Computed values

formula, space group, case, method, "near-Fermi-level density of states (DOS, window half-width ≈ 0.4 eV) [states/eV per atom]"
Ba3LaTi4O12, P4/mmm, -, r2SCAN, 0.193
WB, C2/c, "Ir substituting for W, 1 in 14", r2SCAN+SOC, 0.365